Calculated properties

* Pd9CuBi2 (P4/mmm), lead substitutional on bismuth (PbBi), 1/4 substitution: r2SCAN+SOC electronic DOS in a window of about ±0.4 eV centered on the Fermi energy 0.692 states/eV per atom
* BaSrAl4 (F-43m): HSE06 electronic DOS in a window of about ±0.4 eV centered on the Fermi energy 0.431 states/eV per atom
* Nb2MoRu (Fm-3m): HSE06 electronic DOS in a window of about ±0.4 eV centered on the Fermi energy 0.292 states/eV per atom
* ZrTi2N4 (Cmcm), gallium substitutional on titanium (GaTi), 1/12 substitution: r2SCAN+rVV10 electronic DOS in a window of about ±0.4 eV centered on the Fermi energy 0.126 states/eV per atom
* HfIr3B4 (P-3), neutral Hf vacancy, 48-atom cell: HSE06 electronic DOS in a window of about ±0.4 eV centered on the Fermi energy 0.136 states/eV per atom
* NbWTe4 (P-3m1), tantalum substitutional on tungsten (TaW), 1/6 substitution: HSE06 electronic DOS in a window of about ±0.4 eV centered on the Fermi energy 0.460 states/eV per atom
* CeCr2CSi2 (P4/mmm), neutral carbon-on-silicon antisite defect (CSi), supercell size: 24 atoms: r²SCAN electronic DOS in a window of about ±0.4 eV centered on the Fermi energy 1.137 states/eV per atom
* Ti3MnFe2 (P4/mmm), nickel substitutional on manganese (NiMn), 1/4 substitution: r²SCAN electronic DOS in a window of about ±0.4 eV centered on the Fermi energy 0.408 states/eV per atom, degree of spin polarisation around E_F 0.91 %, total spin moment m_s of the cell 0.110 μ_B, maximum local spin moment 0.089 μ_B